Computed values

compound & case & theory & remark & reaction energy of the conversion [eV] \\
\hline
bare bixbyite In2O3(111) & reaction In* + SiBr4(g) → [1 Si in In's place, with 1 Br adsorbed]* + InBr3(g) at a top In atom (originally bonded to 5 O), 1.78 nm² cell & ωB97M-V//r2SCAN+rVV10 & not checked against measurements & -3.16 \\